Simulation summary

## substitutional N on the O site in amorphous Ga-Zn-O (Ga:Zn = 1:2), mean across sites
r²SCAN results
remark: a learned potential made the glass; not checked against measurements, and a related check on crystals missed; a single hole may be bound too weakly
(+/0) defect level below the bottom of the conduction band: 1.30 eV
(0/-) defect level below the bottom of the conduction band: 0.72 eV
(+/0) defect level above the top of the valence band: 0.25 eV
(0/-) defect level above the top of the valence band: 0.83 eV

## O_i in a-InGaZnO$_{4}$, at a site where it rests at charge 0 as a peroxide ion, with O bonded to Ga at 2.00 Å, Zn at 2.28 Å, and O bonded to Ga at 1.93 Å, Zn at 2.14 Å, In at 2.43 Å
DD-PBE0 results
remark: a learned potential made the glass; not checked against measurements, and a related check on crystals missed; one site in one model
(0/2-) defect level below the bottom of the conduction band: 1.40 eV

## O_i in a-In-Ga-Zn-O (In:Ga:Zn = 2:1:1), site hosting a peroxo group at defect charge 0, one O having Ga and In neighbors at 2.01 and 2.18 Å respectively, its partner three In at 2.20, 2.21 and 2.60 Å
HISS results
remark: a learned potential made the glass; not checked against measurements, and a related check on crystals missed; one site in one model; includes a lasting rearrangement of the glass
(0/2-) defect level below the bottom of the conduction band: 1.34 eV
(0/2-) defect level above the top of the valence band: 2.04 eV

## oxygen vacancy in amorphous In–Ga–Zn–O (In:Ga:Zn = 1:3:6), mean across sites
DD-PBE0 results
remark: a learned potential made the glass; not checked against measurements; some of its traps are shallow in r2SCAN, and may ionise in a larger cell
(2+/0) defect level below the bottom of the conduction band: 0.49 eV

## substitutional Cl at the O site in a-InGaZnO with In:Ga:Zn = 3:1:1, original O-site coordination: 1 Ga + 2 In at 1.83, 2.07 and 2.20 Å, respectively
r²SCAN results
remark: a learned potential made the glass; not checked against measurements; one site in one model; one of its charges may have a lower form; includes a lasting rearrangement of the glass; in a larger cell the conduction band may take its electrons
(+/-) defect level below the bottom of the conduction band: -1.51 eV

## (O$_{2}$)_i in amorphous In–Ga–Zn–O (In:Ga:Zn = 1:1:2), at a site beside a void where it rests at charge 0 as a triplet O2 molecule, with O bonded to Zn at 2.38 Å, Zn at 2.41 Å, and O bonded to no metal
HISS results
remark: a learned potential made the glass; not checked against measurements, and a related check on crystals missed; one site in one model
(0/2-) defect level below the bottom of the conduction band: 1.14 eV
(0/-) defect level below the bottom of the conduction band: 1.14 eV
(-/2-) defect level below the bottom of the conduction band: 1.14 eV

## self-trapped holes (a peroxide at charge +2) in amorphous In-Ga-Zn oxide (In:Ga:Zn = 2:3:1), on atoms within a few Å of an O site at the VBM, initially bonded to Ga (1.90 Å), Zn (1.96 Å) and In (2.09 Å)
DD-PBE0 results
remark: a learned potential made the glass; not checked against measurements, and a related check on crystals missed; a single hole may be bound too weakly; one site in one model
(2+/+) defect level below the bottom of the conduction band: 1.53 eV
(2+/+) defect level above the top of the valence band: 2.32 eV

## H_i in a-In-Al-Zn-O (In:Al:Zn = 3:1:2), mean across sites
r²SCAN results
remark: a learned potential made the glass; not checked against measurements; the RPA puts such levels lower in energy; some of its traps are shallow in r2SCAN, and may ionise in a larger cell
(+/-) defect level below the bottom of the conduction band: -0.79 eV
CTL (+1/-1) depth from the CBM, including any downhill hop at each charge: -0.80 eV

## substitutional Cl on the O site in amorphous In-Ga-O (In:Ga = 1:5), in place of an O atom that had three Ga nearest neighbors at 1.83, 1.95 and 1.95 Å
HSE06 (relaxed in HSE06) results
remark: a learned potential made the glass; not checked against measurements; one site in one model; one of its charges may have a lower form; includes a lasting rearrangement of the glass
(+/-) defect level below the bottom of the conduction band: -0.53 eV

## V_O in a-In-Si-O (In:Si = 14:1), mean across sites
r²SCAN results
remark: a learned potential made the glass; not checked against measurements; the RPA puts such levels lower in energy; leaves out sites that trap nothing, so probably too deep for the whole film; some of its traps are shallow in r2SCAN, and may ionise in a larger cell
(2+/0) defect level below the bottom of the conduction band: -0.85 eV
CTL (+2/0) depth from the CBM, including any downhill hop at each charge: -0.88 eV
ε(+2/0) below the CBM, with both charge states at the same site: -0.54 eV

## interstitial hydrogen in amorphous tin zinc oxide (Sn:Zn = 1:1), mean across sites
DD-PBE0 results
remark: a learned potential made the glass; not checked against measurements
E$_{CBM}$ − ε(+1/-1) (hydride only for q = -1): -0.73 eV

## H_i in a-In-Ga-Sn-O (In:Ga:Sn = 4:1:1), number of atoms: 155, sample index: 5
r²SCAN results
remark: a learned potential made the glass; not checked against measurements; the RPA puts such levels lower in energy; the trap may ionise in a larger cell
(+1/-1) charge transition level below the conduction band minimum, between the most stable site of each charge state: -1.27 eV

## (O$_{2}$)_i in a-InZnO (In:Zn = 1:2), mean over sites beside voids
HSE06 (relaxed in HSE06) results
remark: a learned potential made the glass; not checked against measurements, and a related check on crystals missed
(0/2-) defect level below the bottom of the conduction band: 0.64 eV
(0/-) defect level below the bottom of the conduction band: 0.89 eV

## H_i in a-Ga$_{2}$O$_{3}$, mean across sites
HSE results
remark: a learned potential made the glass; not checked against measurements; the RPA puts such levels lower in energy
E$_{CBM}$ − ε(+1/-1) (hydride only for q = -1): -0.17 eV

## interstitial hydrogen in amorphous tin zinc oxide (Sn:Zn = 1:2), mean of the samples
r²SCAN results
remark: a learned potential made the glass; not checked against measurements; the RPA puts such levels lower in energy
depth of the (+1/-1) level below the conduction band edge with each charge state at its most stable site and only the hydride counted at -1: -0.93 eV

## interstitial oxygen in amorphous indium zinc oxide (In:Zn = 1:1), where, in charge state 0, a peroxide bond joins an O lying 1.96 and 2.09 Å from two Zn atoms to an O lying 2.06 Å from Zn and 2.13 Å from In
HISS results
remark: a learned potential made the glass; not checked against measurements, and a related check on crystals missed; one site in one model
(0/2-) defect level below the bottom of the conduction band: 0.94 eV
(0/2-) defect level above the top of the valence band: 1.81 eV

## interstitial H in amorphous In-Sn oxide (In:Sn = 5:1), mean over samples
DD-PBE0 results
remark: a learned potential made the glass; not checked against measurements
depth of the (+1/-1) level below the conduction band edge with each charge state at its most stable site and only the hydride counted at -1: -1.19 eV

## interstitial oxygen in amorphous indium zinc oxide (In:Zn = 5:1), where the defect of charge 0 is a peroxide species, each O coordinated to Zn and In, the first at 1.95 and 2.36 Å, the second at 2.12 and 2.15 Å, respectively
HSE results
remark: a learned potential made the glass; not checked against measurements, and a related check on crystals missed; a single hole may be bound too weakly; one site in one model; includes a lasting rearrangement of the glass
(0/-) defect level below the bottom of the conduction band: -0.11 eV
(0/-) defect level above the top of the valence band: 2.02 eV

## trigonal Te (#152), Cr$_{\mathrm{i}}$
HSE results
remark: an unsure finite-size correction; a lower state may be missing; spin-orbit coupling matters here, and is left out; less sure for a partly filled d or f shell; this method missed its lab check
(+/0) defect level below the bottom of the conduction band: 0.01 eV

## interstitial H in amorphous In2O3 (in cells of 150 atoms), number of atoms: 150, sample index: 3
DD-PBE0 results
remark: a learned potential made the glass; not checked against measurements
depth of the (+1/-1) level below the conduction band edge with each charge state at its most stable site and only the hydride counted at -1: -1.32 eV
(+1/-1) charge transition level below the conduction band minimum, between the most stable site of each charge state: -1.26 eV

## interstitial H in amorphous In-Hf-Zn oxide (In:Hf:Zn = 3:1:2), mean over sites
HISS results
remark: a learned potential made the glass; not checked against measurements; some of its traps are shallow in r2SCAN, and may ionise in a larger cell
(+/-) defect level below the bottom of the conduction band: -0.12 eV
CTL (+1/-1) depth from the CBM, including any downhill hop at each charge: -0.12 eV

## interstitial hydrogen in amorphous indium hafnium oxide (In:Hf = 5:1), number of atoms: 155, sample index: 6
r²SCAN results
remark: a learned potential made the glass; not checked against measurements; the RPA puts such levels lower in energy
depth of the (+1/-1) level below the conduction band edge with each charge state at its most stable site and only the hydride counted at -1: -1.24 eV

## O_i in a-In-Ga-Zn-O (In:Ga:Zn = 1:2:1), at a site where it rests at charge 0 as a peroxide ion, with O bonded to In at 2.11 Å, In at 2.21 Å, and O bonded to Zn at 2.03 Å, Zn at 2.21 Å, In at 2.25 Å
HSE results
remark: a learned potential made the glass; not checked against measurements, and a related check on crystals missed; a single hole may be bound too weakly; one site in one model
(0/-) defect level below the bottom of the conduction band: 0.12 eV
(-/2-) defect level below the bottom of the conduction band: 1.43 eV
(0/-) defect level above the top of the valence band: 2.65 eV
(-/2-) defect level above the top of the valence band: 1.34 eV

## V_O in a-In-Si-O (In:Si = 5:1), O site adjacent to 4 × In, average of 6 such sites
HSE results
remark: a learned potential made the glass; not checked against measurements; the RPA puts such levels lower in energy; leaves out sites that trap nothing; some of its traps are shallow in r2SCAN, and may ionise in a larger cell
(2+/0) defect level below the bottom of the conduction band: -0.20 eV
CTL (+2/0) depth from the CBM, including any downhill hop at each charge: -0.44 eV

## (O$_{2}$)_i in a-GaZnO (Ga:Zn = 1:1), located by a void, where at net charge 0 it sits as triplet molecular O$_{2}$, one end forming a 2.36 Å Zn–O bond and the other O free of metal bonds
DD-PBE0 results
remark: a learned potential made the glass; not checked against measurements, and a related check on crystals missed; one site in one model
(0/2-) defect level below the bottom of the conduction band: 1.46 eV
(0/-) defect level below the bottom of the conduction band: 1.59 eV
(-/2-) defect level below the bottom of the conduction band: 1.33 eV

## Nb_N in free-standing monolayer h-BN
dielectric-dependent range-separated hybrid r²SCAN results
remark: the same atoms are lower as another defect; the conduction band edge is a weakly bound state; such values missed their lab check
(+/0) defect level below the bottom of the conduction band: 4.75 eV
(0/-) defect level below the bottom of the conduction band: 2.11 eV

## substitutional Cl at the O site in a-InGaZnO with In:Ga:Zn = 4:2:3, in place of an O atom that had three In nearest neighbors at 2.10, 2.11 and 2.18 Å
DD-PBE0 results
remark: a learned potential made the glass; not checked against measurements; one site in one model; may include the glass's own relaxation; includes a lasting rearrangement of the glass
(+/-) defect level below the bottom of the conduction band: -0.59 eV

## O_i in a-In-Ga-Zn-O (In:Ga:Zn = 4:1:1), where, in charge state 0, a peroxide bond joins an O with 2.15 and 2.37 Å bonds to In and an O with 2.15, 2.28 and 2.38 Å bonds to In
HSE results
remark: a learned potential made the glass; not checked against measurements, and a related check on crystals missed; the RPA puts such levels lower in energy; one site in one model; includes a lasting rearrangement of the glass
(0/2-) defect level below the bottom of the conduction band: 0.80 eV

## F on O's site in amorphous Ga-Zn oxide (Ga:Zn = 5:1), at an O site originally bonded to Ga at 1.84 Å, Ga at 1.86 Å, Zn at 2.03 Å
HSE06 (relaxed in HSE06) results
remark: a learned potential made the glass; not checked against measurements; one site in one model; one of its charges may have a lower form; the ion has left its site, so it's more like an interstitial near a neutral vacancy; it settled at another place or with other bonds
(+/-) defect level below the bottom of the conduction band: 0.08 eV

## interstitial O in amorphous In-Ga-Zn oxide (In:Ga:Zn = 3:1:2), at a site where it rests at charge 0 as a peroxide ion, with O bonded to Ga at 1.86 Å, In at 2.27 Å, and O bonded to Zn at 2.02 Å, In at 2.32 Å
r²SCAN results
remark: a learned potential made the glass; not checked against measurements, and a related check on crystals missed; the RPA puts such levels lower in energy; one site in one model
(0/2-) defect level below the bottom of the conduction band: 0.46 eV

## 2H-MoS$_{2}$ (#194), Ce$_{\mathrm{Mo}}$
HSE results
remark: less sure for a partly filled d or f shell; not checked against measurements
(-/2-) defect level below the bottom of the conduction band: 0.64 eV

## substitutional F at the O site in a-InGaZnO with In:Ga:Zn = 1:3:2, in place of an O atom that had three Ga nearest neighbors at 1.87, 1.87 and 1.88 Å
HSE06 (relaxed in HSE06) results
remark: a learned potential made the glass; not checked against measurements; one site in one model; one of its charges may have a lower form
(+/-) defect level below the bottom of the conduction band: -0.66 eV